Computed values

Task: estimate the PET-MAD-S 1.6 (machine-learned potential) result for YSc2In2N5 (R3m) (+1.5% biaxial strain in the (0001) plane).
Answer: volume 12.7 Å3/atom

Task: estimate the DFT (PBE) result for Sn2HfGeAs4 (Cm).
Answer: volume 30.0 Å3/atom

Task: estimate the PET-OMat-S (machine-learned potential) result for ZrMg3 (Pm-3m) (on the lattice of ZrCd3) (remark: without LO-TO splitting).
Answer: highest phonon wavenumber at q = 0 (without LO–TO splitting) 265 cm-1

Q: What does optB86b-vdW give for LiNbS3 (R-3c) (at 16 GPa)?
A: The N(E) within ~0.2 eV of EF is 0.105 states/eV per atom.

Q: What does HSEsol give for TaVO4 (Pmn21)?
A: The maximum atom-resolved spin moment is 1.464 Bohr magnetons.

Q: What does DFT (PBEsol) give for In2AlN3 (P3m1)?
A: The elastic stiffness constant C33 is 311.5 GPa, the elastic stiffness constant C44 is 52.73 GPa, the Poisson's ratio (Voigt–Reuss–Hill average) is 0.315, the HV (empirical estimate) is 9.687 GPa, the longitudinal wave velocity of the polycrystalline aggregate is 6.285 km/s and the transverse wave speed cT in a polycrystalline solid is 3.269 km/s.

Q: What does r²SCAN+rVV10 give for HfZn3 (Pm-3m)?
A: The N(E) within ~0.2 eV of EF is 0.573 states/eV per atom and the mean carrier speed at the Fermi energy is 5.076 10⁵ m/s.

Task: estimate the DFT (PBE) result for Sr2ZrSnO6 (P4/m) (+2% biaxial strain in the (001) plane).
Answer: electron effective mass 0.42 m_e

Q: What does SCAN give for ordered MoSSe0.25Te0.75 (P3m1) (remark: doubtful: it includes the strain energy of another functional's geometry)?
A: The formation energy from the elements is -0.63 eV atom⁻¹.

Task: estimate the DFT (PBEsol) result for nickel (Fm-3m).
Answer: net magnetization 0.59 μB per atom
When it is measured, the saturation moment per atom is 0.61 μB (fcc).

Task: estimate the DFT (PBEsol) result for AgCoAl (I4mm) (+1.5% biaxial strain in the (001) plane).
Answer: a-axis lattice constant 2.927 Å, c lattice constant 9.466 Å, volumetric mass density 7.934 g cm⁻³, average nearest-neighbor distance 2.496 Å, shortest Co nearest-neighbour distance 2.388 Å and longest Co bond length in the first coordination shell 2.388 Å

Task: estimate the HSEsol result for barium metastannate (P63/mmc).
Answer: calculated band gap 3.52 eV
In experiments on BaSnO3 (cubic perovskite, Pm-3m), the band gap is 2.99 eV (single crystal, 297 K, indirect, optical transmission).